Calculated properties

Within harmonic transition-state theory on rev-vdW-DF2, breakdown of Rh(C2H5)F5 already adsorbed on Al/Rh-terminated RhAl(110) into RhF5* and C2H5* (remark: this method missed its lab check on barriers; no saddle, as the path falls straight to the products; a reactant or product has no intact minimum; further bonds break past the saddle) is found to have a log10 of the backward rate constant in s⁻¹ (300 °C, per site at unit coverages) of -6.1.